## amorphous InGaZnO4 (cooled at 3 K/ps), O atom (bonded to 1 In, 1 Ga and 1 Zn; 2.87 Å from the defect) at an O vacancy (charge +2; the missing O was bonded to 1 In, 1 Ga and 2 Zn; nearest metals Zn at 2.1 Å, Zn at 2.3 Å, In at 2.5 Å, Zn at 3.0 Å and Ga at 3.1 Å)
r²SCAN results
remark: not checked against measurements; a learned potential made the glass; includes a lasting rearrangement of the glass; without the cell's charged background, about 0.2 eV higher per unit of positive charge; with the core hole its sign may differ
initial-state O 1s core-level binding energy shift relative to the O average in the defect-free film: 0.00 eV
initial-state contribution to the O 1s binding energy shift, referenced to the same atom with no defect present: 0.26 eV